We ran r2SCAN meta-GGA on a Zn atom (bonded to 4 O; 3.23 Å from the defect) at an O vacancy (charge 0; the missing O was bonded to 1 Ga and 3 Zn; nearest metals Ga at 1.4 Å, Zn at 1.6 Å, Zn at 2.2 Å, Zn at 2.3 Å and Zn at 3.2 Å) in gallium zinc oxide (amorphous, 1 Ga per 2 Zn) (remark: such values missed their lab check; a learned potential made the glass) and found that its quadrupole coupling C_Q of ⁶⁷Zn is 14.2 MHz and its field-gradient asymmetry η is 0.51.
We ran r2SCAN meta-GGA on a Zn atom (bonded to 4 O at 1.92 to 2.06 Å) in amorphous In-Zn oxide (In:Zn = 1:3) (defect-free, quenched sample 5) (remark: such values missed their lab check; a learned potential made the glass) and found that its quadrupole coupling C_Q of ⁶⁷Zn is 14.7 MHz and its field-gradient asymmetry η is 0.62.
We ran r2SCAN meta-GGA on a Zn atom (bonded to 4 O; to 5 O without the defect; 2.74 Å from the defect) at interstitial H (charge -1; as a hydroxyl; nearest metals Ga at 2.3 Å, In at 2.7 Å, Zn at 2.7 Å, In at 2.9 Å and In at 3.0 Å) in amorphous In-Ga-Zn oxide (In:Ga:Zn = 2:1:3) (remark: such values missed their lab check; a learned potential made the glass; the structure isn't a minimum in HSE06; it may ionize in a larger cell; metals trap two of the electrons, and in HSE06 such forms are almost never as stable as charge +1) and found that its quadrupole coupling C_Q of ⁶⁷Zn is -7.9 MHz and its field-gradient asymmetry η is 0.62.
We ran HSE06 on r²SCAN geometries on a Zn atom (bonded to 4 O at 1.92 to 2.16 Å) in indium zinc oxide (amorphous, 1 In per 2 Zn) (no defects, quench #4) (remark: such values missed their lab check; a learned potential made the glass) and found that its quadrupole coupling C_Q of ⁶⁷Zn is 26.5 MHz.
When a Zn atom (bonded to 4 O; 3.56 Å from the defect) at an O vacancy holding two H (charge 0; as two H on metals; the missing O was bonded to 4 Zn; nearest metals Zn at 1.9 Å, Zn at 1.9 Å, Zn at 2.3 Å, Zn at 2.4 Å and Zn at 3.1 Å) in indium zinc oxide (amorphous, 1 In per 5 Zn) is calculated with r2SCAN meta-GGA (remark: such values missed their lab check; a learned potential made the glass), the quadrupole coupling C_Q of ⁶⁷Zn is 23.1 MHz and the field-gradient asymmetry η is 0.66.
When a Zn atom (bonded to 4 O; 3.36 Å from the defect) at an O vacancy with one H 2.0 Å away (charge -1; as H on metal; the missing O was bonded to 1 In, 1 Ga and 1 Zn; the metals nearest to the vacant site are Zn at 1.6 Å, Ga at 1.7 Å, In at 2.3 Å, Zn at 3.4 Å and In at 3.4 Å) in amorphous mixed oxide of indium, gallium and zinc in the atomic proportions 5:1:6 is calculated with HSE06 on r²SCAN geometries (remark: such values missed their lab check; a learned potential made the glass; it may ionize in a larger cell; metals trap two of the electrons, and in HSE06 such forms are almost never as stable as charge +1), the quadrupole coupling C_Q of ⁶⁷Zn is 41.4 MHz.
We ran r2SCAN meta-GGA on a Zn atom (bonded to 4 O; 2.85 Å from the defect) at an O vacancy with one H 2.2 Å away (charge -1; as H on metal; the missing O was bonded to 2 Ga and 1 Zn; the metals nearest to the vacant site are Ga at 1.6 Å, Zn at 1.7 Å, Ga at 2.7 Å, Zn at 3.1 Å and Zn at 3.2 Å) in amorphous mixed oxide of indium, gallium and zinc in the atomic proportions 1:1:2 (remark: such values missed their lab check; a learned potential made the glass; metals trap two of the electrons, and in HSE06 such forms are almost never as stable as charge +1; includes a lasting rearrangement of the glass) and found that its quadrupole coupling C_Q of ⁶⁷Zn is -24.7 MHz and its field-gradient asymmetry η is 0.56.
We ran r2SCAN meta-GGA on a Zn atom (neighbours O at 1.93, 2.08 and 2.09 Å; H at 1.63 and 2.19 Å; nearest metal Zn at 2.72 Å; 1.63 Å from the defect) at an O vacancy holding two H (charge 0; as two H on metals; the missing O was bonded to 4 Zn; nearest metals Zn at 2.0 Å, Zn at 2.1 Å, Zn at 2.4 Å, Zn at 2.8 Å and Zn at 2.9 Å) in amorphous Ga-Zn oxide (Ga:Zn = 1:5) (remark: such values missed their lab check; a learned potential made the glass; includes a lasting rearrangement of the glass) and found that its quadrupole coupling C_Q of ⁶⁷Zn is -21.9 MHz and its field-gradient asymmetry η is 0.76.
We ran HSE06 on r²SCAN geometries on a Zn atom (bonded to 4 O at 1.90 to 2.18 Å) in gallium zinc oxide (amorphous, 1 Ga per 1 Zn) (no defects, quench #4) (remark: such values missed their lab check; a learned potential made the glass) and found that its quadrupole coupling C_Q of ⁶⁷Zn is -35.2 MHz.
We ran r2SCAN meta-GGA on a Zn atom (neighbours O at 1.95, 2.03 and 2.09 Å; H at 1.53 Å; nearest metal Zn at 2.96 Å; 1.53 Å from the defect) at an O vacancy with one H 4.2 Å away (charge -1; as H on metal; the missing O was bonded to 2 In and 1 Zn; the metals nearest to the vacant site are In at 1.6 Å, In at 1.8 Å, Zn at 2.2 Å, Zn at 2.6 Å and In at 3.4 Å) in InGaZnO4 (amorphous, low density, 5.24 g/cm³) (remark: such values missed their lab check; a learned potential made the glass; metals trap two of the electrons, and in HSE06 such forms are almost never as stable as charge +1) and found that its quadrupole coupling C_Q of ⁶⁷Zn is -33.2 MHz and its field-gradient asymmetry η is 0.62.
We ran r2SCAN meta-GGA on a Zn atom (bonded to 4 O; 3.94 Å from the defect) at interstitial H (charge -1; as a hydroxyl; nearest metals Zn at 2.3 Å, Zn at 2.4 Å, Zn at 2.7 Å, In at 2.7 Å and In at 3.0 Å) in indium zinc oxide (amorphous, 2 In per 1 Zn) (remark: such values missed their lab check; a learned potential made the glass; it may ionize in a larger cell; metals trap two of the electrons, and in HSE06 such forms are almost never as stable as charge +1) and found that its quadrupole coupling C_Q of ⁶⁷Zn is 22.9 MHz and its field-gradient asymmetry η is 0.39.
When a Zn atom (bonded to 4 O; 3.61 Å from the defect) at an O vacancy with one H 2.4 Å away (charge -1; as H on metal; the missing O was bonded to 2 In, 1 Ga and 1 Zn; the metals nearest to the vacant site are In at 1.7 Å, Ga at 1.9 Å, Zn at 2.3 Å, In at 2.6 Å and Zn at 3.4 Å) in amorphous mixed oxide of indium, gallium and zinc in the atomic proportions 1:3:6 is calculated with r2SCAN meta-GGA (remark: such values missed their lab check; a learned potential made the glass; it may ionize in a larger cell; metals trap two of the electrons, and in HSE06 such forms are almost never as stable as charge +1), the quadrupole coupling C_Q of ⁶⁷Zn is -26.3 MHz and the field-gradient asymmetry η is 0.42.